Simulation summary

| formula | space group | case | functional | result |
|---|---|---|---|---|
| BaPbV2O7 | P2_1 | - | HSE06 | calculated least direct gap 4.13 eV |
| La7Mo7O30 | R3 | - | r2SCAN+U | density 6.07 g/cm³; energy above competing phases 8 meV/atom |
| Li5Si2B12 | P-1 | - | r2SCAN | formation energy -0.22 eV per atom |
| Nb2W2AlC3 | P6_3/mmc | - | r2SCAN | density 10.27 g/cm³; energy above competing phases 100 meV/atom; cohesive energy 7.22 eV/atom; states at Fermi level 0.38 per eV per atom |
| Hf2ZrTiN4 | R-3m | - | r2SCAN | logarithmic mean energy of the phonons that couple in r2SCAN 26.1 meV; London penetration depth without defects 42 nm; coherence length without defects in r2SCAN 46 nm; spread of the superconducting gap over the Fermi surface in r2SCAN 40 %; product of λ and the phonons' mean square energy in r2SCAN 1094 meV² |
| LiVRuGe | F-43m | - | r2SCAN | formation energy -0.42 eV per atom |
| ScSI | Pmmn | temperature: 300 | Boltzmann equation in PET-MAD, on a structure that the potential relaxed and DFT didn't | share of the lattice thermal conductivity that is tunnelling between modes at 300 K by the Boltzmann equation in a learned potential 2.00 %; share of the heat-carrying phonons' scattering that is by four-phonon collisions at 300 K by the Boltzmann equation in a learned potential 13.0 %; free path beyond which half of the heat is carried at 300 K by the Boltzmann equation in a learned potential 22.3 nm; lattice thermal conductivity along a at 300 K by the Boltzmann equation in a learned potential 8.51 W/(m K); lattice thermal conductivity along b at 300 K by the Boltzmann equation in a learned potential 5.05 W/(m K); lattice thermal conductivity along c at 300 K by the Boltzmann equation in a learned potential 0.24 W/(m K) |
| Zr2Nb2In | P4/nmm | - | PBEsol | logarithmic mean energy of the phonons that couple 12.0 meV; London penetration depth without defects 63 nm; coherence length without defects 35 nm; spread of the superconducting gap over the Fermi surface 57 %; product of λ and the phonons' mean square energy 227 meV² |
| Mg2Re4Si5 | Ibam | (121) surface | r2SCAN | work function 4.14 eV |
| Ti5Si2P2 | Cmce | - | PBEsol | density 4.52 g/cm³; energy above competing phases -21 meV/atom; states at Fermi level 0.32 per eV per atom |
| Nb3V5O20 | P1 | - | r2SCAN+U | density 3.60 g/cm³; energy above competing phases 27 meV/atom |
| NbMnFeCo | F-43m | - | PBEsol | phonon-limited resistivity at 300 K along the best direction 15.32 μΩ cm; mean spin polarisation of a current that phonons alone scatter -14 %; size of the mean spin polarisation of a current that phonons alone scatter 14 %; largest spin polarisation along any direction of a current that phonons alone scatter 14 % |
| SiPN3 | Cc | - | r2SCAN | volume 11.2 Å³ per atom |
| BeZn8As6 | Cmm2 | - | HSE06 | lattice thermal conductivity along a at 300 K by the Boltzmann equation in HSE06 1.97 W/(m K); lattice thermal conductivity along b at 300 K by the Boltzmann equation in HSE06 1.85 W/(m K); lattice thermal conductivity along c at 300 K by the Boltzmann equation in HSE06 1.93 W/(m K); free path beyond which half of the heat is carried at 300 K by the Boltzmann equation in HSE06 48.6 nm; mean lattice thermal conductivity with one isotope of each element at 300 K by the Boltzmann equation in HSE06 1.92 W/(m K); share of the heat-carrying phonons' scattering that is by four-phonon collisions at 300 K by the Boltzmann equation in HSE06 7.4 % |
| Li3Zr4Ni4In3Pb | R3m | temperature: 300 | Boltzmann equation in PET-OMat, on a structure that the potential relaxed and DFT didn't | mean lattice thermal conductivity at 300 K by the Boltzmann equation in a learned potential 5.23 W/(m K); lattice thermal conductivity in its best direction at 300 K by the Boltzmann equation in a learned potential 5.26 W/(m K); lattice thermal conductivity in its worst direction at 300 K by the Boltzmann equation in a learned potential 5.21 W/(m K); ratio of the best direction's lattice thermal conductivity to the worst's at 300 K by the Boltzmann equation in a learned potential 1.01; mean lattice thermal conductivity with one isotope of each element at 300 K by the Boltzmann equation in a learned potential 5.44 W/(m K); mean width of the phonons, as a share of their frequency, at 300 K by the Boltzmann equation in a learned potential 0.72 % |
| MgV2N3 | P6_3/mmc | - | r2SCAN | density 5.27 g/cm³; energy above competing phases 61 meV/atom; cohesive energy 5.43 eV/atom; states at Fermi level 0.49 per eV per atom |
| pyrochlore Y2Rh2O7 | - | gap: HSE06, wavelength: 193, period: 100, width: 30, height: 150 | Meep, on r2SCAN | wire-grid extinction ratio at 193 nm 19.4 dB; wire-grid transmittance at 193 nm 28 % |
| Gd2ReMnB4 | P2_1/m | - | r2SCAN | calculated band gap 0.00 eV |
| (Te2S2)(SO3F)2 | P-1 | - | G0W0 with the Bethe-Salpeter equation (from r2SCAN) | calculated optical gap by G0W0 and the Bethe-Salpeter equation 2.25 eV; energy of the lowest direct exciton by G0W0 and the Bethe-Salpeter equation 2.25 eV; calculated binding energy of the exciton that the optical gap counts 0.90 eV |
| LiAlSn3O8 | P6_3mc | - | HSE06 | calculated band gap 4.09 eV |
| Cu3Sn | P6_3/mmc | - | r2SCAN | root-mean-square Fermi velocity 10.56 10⁵ m/s; plasma frequency along a 7.05 eV; plasma frequency along b 7.05 eV; plasma frequency along c 7.19 eV |
| LaYIn2Bi4 | Pm | - | r2SCAN+rVV10 | calculated band gap 0.00 eV |
| Hf5AuBi2 | Cmcm | - | r2SCAN+rVV10 | volume 21.9 Å³ per atom |
| cubic aluminum nitride | F-43m | temperature: 300, grain: 20, mass of: Al, mass: 40.1 | Boltzmann equation in the hybrid HSE06, with Al's mass set to 40.1 | share of the lattice thermal conductivity that is tunnelling between modes at 300 K by the Boltzmann equation in HSE06, with one element's mass changed 0.56 %; share of the heat-carrying phonons' scattering that is by four-phonon collisions at 300 K by the Boltzmann equation in HSE06, with one element's mass changed 2.1 %; free path beyond which half of the heat is carried at 300 K by the Boltzmann equation in HSE06, with one element's mass changed 218.5 nm; lattice thermal conductivity along a at 300 K by the Boltzmann equation in HSE06, with one element's mass changed 259.44 W/(m K); lattice thermal conductivity along b at 300 K by the Boltzmann equation in HSE06, with one element's mass changed 259.44 W/(m K); lattice thermal conductivity along c at 300 K by the Boltzmann equation in HSE06, with one element's mass changed 259.44 W/(m K) |